NbCoAl (Amm2, no. 38), neutral niobium vacancy (V_Nb) (next to 7 Al, 5 Co and 4 Nb), 36-atom cell, from the pure elements
functional: GAM
remark: doubtful: it includes the strain energy of another functional's geometry
formation energy: 5.3 eV

ordered Sn0.1875Ge0.1875Si0.625 (Cm, no. 8), neutral tin vacancy (V_Sn) (next to 1 Ge and 3 Si), 32-atom cell, from the pure elements
functional: PBEsol
formation energy: 3.0 eV

Rb2Zn2OS2 (C2/m, no. 12), neutral sulfur vacancy (V_S), 28-atom cell, from the pure elements
functional: PBEsol
formation energy: 3.4 eV

Sc2NO (R-3m), neutral O vacancy, 28-atom cell, from the pure elements
functional: r²SCAN
formation energy: 6.6 eV

Pd8Ge (I4/mmm, no. 139), neutral antisite germanium on the palladium sublattice (Ge_Pd) (next to 2 Ge and 10 Pd), 27-atom cell, Pd-rich
functional: PET-OMAD-S (machine-learned potential)
formation energy: 0.1 eV

Ba3Ge2Te6 (I4/mmm), neutral Te vacancy (6-fold site), 33-atom cell, from the pure elements
functional: MS-B86bl
remark: doubtful: it includes the strain energy of another functional's geometry
formation energy: 0.4 eV

ordered Cd1.5Zn0.5SnO4 (Imm2, no. 44), neutral antisite zinc on the cadmium sublattice (Zn_Cd) (6-fold site), 28-atom cell, from the pure elements
functional: vdW-DF2
remark: doubtful: it includes the strain energy of another functional's geometry
formation energy: -1.4 eV

ordered Ge0.875Si0.125 (Pm, no. 6), neutral germanium vacancy (V_Ge) (site 4 of 14), 32-atom cell, Si-rich
functional: PBEsol
remark: doubtful
formation energy: 2.1 eV

WPO4F (C2/c), neutral O vacancy (site 1 of 2), 28-atom cell, from the pure elements
functional: r²SCAN
formation energy: 3.4 eV

SrAg2GaSn (I4mm, no. 107), neutral strontium vacancy (V_Sr), 25-atom cell, from the pure elements
functional: HSE06
remark: doubtful: it includes the strain energy of another functional's geometry
formation energy: 3.5 eV

B6P2AsSb3 (P3m1, no. 156), neutral antimony vacancy (V_Sb) (site 2 of 3), 48-atom cell, from the pure elements
functional: r²SCAN
formation energy: 4.4 eV

MnFe6Ge (P-6m2, no. 187), neutral antisite germanium on the iron sublattice (Ge_Fe) (site 2 of 2), 24-atom cell, from the pure elements
functional: HSE06
remark: doubtful: it includes the strain energy of another functional's geometry
formation energy: 0.0 eV

Rh4CuZnGa2 (P4/mmm, no. 123), neutral antisite zinc on the rhodium sublattice (Zn_Rh), 32-atom cell, from the pure elements
functional: PBEsol
formation energy: 0.4 eV

VB2F8 (C2/m, no. 12), neutral interstitial boron (B_i), 33-atom cell, from the pure elements
functional: r2SCAN+rVV10
remark: doubtful: it includes the strain energy of another functional's geometry
formation energy: 3.3 eV

MgZr4Cu (P4/mmm), neutral Zr-on-Cu antisite, 24-atom cell, from the pure elements
functional: LDA
remark: doubtful: it includes the strain energy of another functional's geometry
formation energy: 1.2 eV

Mg12RhIn3 (P4/mmm, no. 123), neutral hydrogen interstitial (H_i), 32-atom cell, from the pure elements
functional: HSE06
remark: doubtful: it includes the strain energy of another functional's geometry
formation energy: 0.0 eV

InGa3P2As2 (Amm2), neutral Li interstitial, 32-atom cell, from the pure elements
functional: r2SCAN+D3(BJ)-ATM
formation energy: 0.4 eV

TaMoS3Se (P3m1, no. 156), neutral sulfur vacancy (V_S) (site 6 of 6), 36-atom cell, from the pure elements
functional: HSE06+D3(BJ)
remark: doubtful: it includes the strain energy of another functional's geometry
formation energy: 3.3 eV

ordered Ba0.25Sr0.75S (P4/mmm, no. 123), neutral strontium vacancy (V_Sr) (site 2 of 2), 32-atom cell, from the pure elements
functional: LDA
remark: doubtful: it includes the strain energy of another functional's geometry
formation energy: 7.5 eV

Sc6BiO12 (R-3), neutral O vacancy (3-fold site), 38-atom cell, from the pure elements
functional: HSE06
remark: doubtful: it includes the strain energy of another functional's geometry
formation energy: -2.5 eV

Mg3IrCu2 (P-3m1, no. 164), neutral antisite copper on the magnesium sublattice (Cu_Mg) (next to 5 Cu and 3 Ir), 48-atom cell, from the pure elements
functional: MACE-MPA-0 (machine-learned potential)
formation energy: 0.8 eV

In4AlP2Sb3 (P1), neutral H interstitial, 30-atom cell, from the pure elements
functional: r2SCAN+SOC
remark: doubtful: it includes the strain energy of another functional's geometry
formation energy: 1.0 eV

ordered Hg0.8Zn0.2Se0.2Te0.8 (I-4, no. 82), neutral interstitial tellurium (Te_i), 30-atom cell, from the pure elements
functional: r2SCAN+SOC
remark: doubtful: it includes the strain energy of another functional's geometry
formation energy: 1.6 eV

MgZrPdZn (F-43m, no. 216), neutral antisite zirconium on the magnesium sublattice (Zr_Mg), 32-atom cell, from the pure elements
functional: PET-OMat-S (machine-learned potential)
formation energy: 0.7 eV